SCAN gives SiGeO4 (space group Cmmm) a volume of 8.6 Å³ per atom.

DFT (PBEsol) gives ZnBa2SO6 (space group R-3m) a volume of 12.2 Å³ per atom.

HSE06 hybrid DFT predicts that Pt5Co3 (space group Pmm2) (in the unit cell of Co3Ni5) has a calculated band gap of 0.00 eV.

DFT (PBEsol) predicts that MoO2 (space group Pa-3) (+3.6% shear strain between [001] and [110]) has a density of states within about 0.4 eV of the Fermi level of 0.494 states/eV per atom, a spin polarisation near the Fermi level of 23.90 %, a largest spin moment on one atom of 1.711 μB, an energy relative to the unstrained cell of 5.167 meV/atom and a shear stress of 4.426 GPa.

HSE06 hybrid DFT predicts that AuInSn (space group C2/m) has a calculated band gap of 0.00 eV.

PET-OMat-S (machine-learned potential) predicts that CrMo4 (space group I4/m) (remark: without LO-TO splitting) has a top optical phonon of 266 cm⁻¹.

WC gives Bi2ScNaO6 (space group R3) a hole mass (harmonic mean over directions) of 1.376 m_e.

WC gives Al3CoW2 (space group R-3m) a density of states within about 0.2 eV of the Fermi level of 0.307 states/eV per atom.

rev-vdW-DF2 gives Lu2S2Te (space group Immm) (on the lattice of Y2S2Te) a calculated band gap of 1.74 eV.

r2SCAN meta-GGA predicts that ordered YSc0.5Al0.5N2 (space group Cmmm) has a bulk modulus of 178 GPa.

PBEsol+DMFT predicts that H6MnO3F3 (space group R3m) has a calculated band gap of 1.18 eV.

DFT (PBEsol) predicts that Pb3Sn3STe5 (space group Cm) has a volume of 30.9 Å³ per atom.

PBEsol+SOC gives GaIrFe6 (space group R-3m) a net moment of 1.91 μB per atom.

PET-OMat-S+D3(BJ) (machine-learned potential) predicts that AuCsTeSe2 (space group C2/c) has a lowest optical phonon at the zone centre (negative if imaginary) of 26.98 cm⁻¹.

SevenNet-0 (machine-learned potential) predicts that Ta4V2MnFe (space group P4/mmm) has a lowest optical phonon at the zone centre (negative if imaginary) of 22.94 cm⁻¹.

DFT-LDA predicts that AgCr3S8 (space group C2/m) has a density of states within about 0.4 eV of the Fermi level of 0.426 states/eV per atom, a spin polarisation near the Fermi level of 8.63 % and a largest spin moment on one atom of 2.528 μB.

HSE12s gives Hf5Sb4 (space group I4/m) (in the unit cell of Hf5Bi4) a density of states within about 0.2 eV of the Fermi level of 0.759 states/eV per atom.

WC gives Ga2ZnCuIr4 (space group P4/mmm) a calculated band gap of 0.00 eV.

HSE06 hybrid DFT predicts that Cr2BaO5 (space group Pmmn) ([001] axis strained uniaxially by +3%) has a calculated band gap of 2.82 eV.

Experimentally, unstrained ZrGe (Pnma) has a band gap of 0 eV (metallic, no gap). rMS-RPBEl gives FeB-type zirconium monogermanide (-0.75% (001) biaxial strain) a calculated band gap of 0.00 eV.

r2SCAN meta-GGA gives SnIr7 (space group Fm-3m) a bulk modulus of 331 GPa.

PBEsol+DMFT gives SnMoS2Te2 (space group P-3m1) (in the unit cell of ZrSnS2Te2) a largest lasting moment of a d shell in the paramagnet of 2.189 μB and a largest instantaneous moment of a d shell of 2.643 μB.

PET-OMat-S (machine-learned potential) gives Co2TaMg (space group Fm-3m) (in the unit cell of MgZrCo2) a shear modulus (Hill average) of 66.08 GPa, a Young's modulus (Hill average) of 166.4 GPa, an elastic constant C11 of 194.9 GPa, an elastic constant C12 of 74.94 GPa, an elastic constant C44 of 70.50 GPa and a Poisson's ratio (Hill average) of 0.259.

OFR2 predicts that AgNiRhCl6 (space group P-31m) has a net moment of 0.22 μB per atom.